Calculated properties

crystal & symmetry & system & method & average displacement of first-nearest-neighbor atoms away from the defect site [angstrom] & maximum atomic displacement in the host lattice [angstrom] \\
\hline
Cd2PCl & R3m & neutral Cd-on-P antisite, 28-atom cell & PBEsol & -0.105 & 0.919 \\